We ran DFT (PBEsol) on triclinic In$_2$AlGaSe$_4$ in P1 and found that its formation enthalpy is -0.54 eV per atom.
We ran r2SCAN meta-GGA on the (010) surface of orthorhombic Mn$_2$Co$_3$Al in Cmmm (11.9 Å thick) and found that its nearest-neighbor distance averaged over all atoms is 2.440 Å, its slab thickness d between the centres of the outermost atoms is 10.16 Å and its shortest interatomic distance is 2.419 Å.
We ran MS0 on a neutral scandium-site vacancy (V$_{Sc}$) (site 2 of 2) in orthorhombic Sc$_3$Te$_4$ in Pbam (Sc-rich environment, 28 atoms per supercell) (remark: doubtful: it includes the strain energy of another functional's geometry) and found that its defect formation energy is 1.87 eV.
We ran rev-vdW-DF2 on hexagonal HfTiTe$_2$ in P$\bar{6}$2m and found that its density of states N(E) averaged over approximately E$_F$ ± 0.4 eV is 0.412 states/eV per atom.
When orthorhombic PbCd$_3$Se$_2$TeS in Fmm2 is calculated with r2SCAN meta-GGA, the reciprocal of the direction-averaged inverse hole effective mass is 1.811 m0.
When the (010) surface of monoclinic Na$_2$CrF$_4$ in P2$_1$/c (9.4 Å thick) is calculated with r2SCAN+rVV10, the maximum atom-resolved spin moment is 3.254 μ_B.
We ran r2SCAN+D3(BJ)-ATM on the (001) surface of orthorhombic CaZnO$_2$ in Pnma (16.0 Å thick) and found that its valence band maximum below the vacuum level is 6.16 eV.
We ran r2SCAN meta-GGA on a lanthanum atom occupying an yttrium lattice site (La$_{Y}$) in hexagonal Y$_2$Pt$_3$Cu in P6$_3$/mmc (1 out of 12) and found that its a-axis lattice constant is 5.505 Å, its length of lattice vector c is 8.318 Å, its ⟨d⟩ from the doped site to its 16 NNs is 3.211 Å and its relative change in mean atomic volume is 0.691 %.